Q: What does r²SCAN give for a (010)-oriented CeBS$_3$ surface (space group Pna2$_1$, #33) (S-terminated, with S beneath)?
A: The highest filled level of the slab below the vacuum is 5.26 eV and the tensile surface stress averaged over directions is 0.6 N/m.